First-principles data

## 2H-SnS2 (P-3m1)
r²SCANh results
calculated bandgap energy: 2.49 eV
experiment: band gap = 2.1 eV (n-type)

## AlB3N4 (P-43m)
HSE results
calculated bandgap energy: 5.04 eV

## KSrRhH6 (potassium strontium rhodium hydride) (F-43m), (110)-plane biaxial strain: +1%
HSE results
calculated bandgap energy: 4.35 eV

## Rb3VO4 (rubidium vanadium oxide) (I-42m), lattice fixed to that of K3VO4
TASK results
calculated bandgap energy: 4.71 eV